Task: estimate the scalar-relativistic r2SCAN result for a single gas-phase pair of neutral C and Ar atoms (spin-polarized (unrestricted), lowest state found).
Answer: net number of unpaired spins at a separation of 1.4 Å 2, net number of unpaired spins at a separation of 1.5 Å 2, net number of unpaired spins at a separation of 1.6 Å 2, net number of unpaired spins at a separation of 1.8 Å 2, net number of unpaired spins at a separation of 2 Å 2 and net number of unpaired spins at a separation of 2.2 Å 2